With RS-DDH+SOC, we obtain for InBiTa2O8 (P-1) (-0.8% biaxial strain in the (001) plane) a calculated direct gap E$_{g}$,dir of 4.698 eV. With r²SCAN, we obtain for Sr$_{5}$Te$_{3}$SSe (Cm) a calculated direct gap E$_{g}$,dir of 2.570 eV. Calculations on TeAsCl (P63mc) (-2.4% uniaxial strain along [1-100]) with GAM yield a calculated direct gap E$_{g}$,dir of 1.383 eV. Calculations on MgCaSe$_{2}$ (P4/mmm) with DD-RSH-CAM yield a calculated direct gap E$_{g}$,dir of 2.491 eV.